First-principles data

| Compound | Space group | Theory | Result |
|---|---|---|---|
| NaLi3Np2S6 | C2/m | r²SCAN | sizes of spin moments (with spin-orbit coupling, Np) 2.68 μB |
| BaLaPuO6 | P-31c | r²SCAN | sizes of spin moments (with spin-orbit coupling, Pu) 1.06 μB; net spin moment (with spin-orbit coupling) 0.96 μB per formula unit |
| SrYSb | I4/mmm | r2SCAN+rVV10 | sizes of spin moments (with spin-orbit coupling, Y) 0.38 μB; net spin moment (with spin-orbit coupling) 0.76 μB per formula unit |
| Yb<sub>4</sub>Ge<sub>3</sub>O<sub>9</sub>F<sub>6</sub> | Cmcm | r²SCAN | sizes of spin moments (with spin-orbit coupling, Yb) 0.88 μB; net spin moment (with spin-orbit coupling) 3.67 μB per formula unit |
| Co<sub>2</sub>Ni<sub>2</sub>Pt<sub>5</sub> | C2/m | r²SCAN | sizes of spin moments (with spin-orbit coupling, Co) 2.20 μB; sizes of spin moments (with spin-orbit coupling, Ni) 0.92 μB; sizes of spin moments (with spin-orbit coupling, Pt) 0.38 μB; net spin moment (with spin-orbit coupling) 7.71 μB per formula unit |
| RbK2CmV2O8 | P-3m1 | r²SCAN | sizes of spin moments (with spin-orbit coupling, Cm) 6.16 μB |
| ScCr<sub>2</sub>HfS<sub>6</sub> | R3 | r²SCAN | sizes of spin moments (with spin-orbit coupling, Cr) 3.14 μB; net spin moment (with spin-orbit coupling) 7.00 μB per formula unit |
| CsKNpCl6 | P-31c | r2SCAN+rVV10 | sizes of spin moments (with spin-orbit coupling, Np) 2.71 μB; net spin moment (with spin-orbit coupling) 2.87 μB per formula unit |